First-principles data

## titanium dioxide(B) (space group No. 12)
r²SCAN+U+rVV10 results
net spin moment: 0.00 μB/atom

## ZnMnO2 (space group No. 166)
r²SCAN+U results
density: 6.12 g/cm^3
signed distance to the hull of all other phases (positive above): 61 meV/atom

## Al2Te2Se (space group Cc), Zn on Al's site
the study of a defect (r²SCAN+rVV10, against HSE06's band edges, with one trapped carrier's self-interaction removed) results
mid-gap defect formation energy in the most favourable chemical-potential limit: 0.08 eV

## GeH6C2P2O6 (space group No. 173)
hybrid DFT (HSE06) results
calculated minimum direct band gap: 6.82 eV

## Sc4GeTe3 (space group Cmmm)
DFT (r2SCAN) results
atomic volume: 24.5 A^3/atom

## Ruddlesden-Popper Sr3Hf2O7 (space group No. 36)
DFT (r2SCAN) results
G: 72 GPa
Young's modulus E: 185 GPa

## SrAgGa6 (111) (space group No. 123)
DFT (r2SCAN) results
work function: 3.89 eV

## Zn2TeO5 (space group Cmcm), (001) surface
DFT (r2SCAN) results
surface energy γ: 0.72 J/m²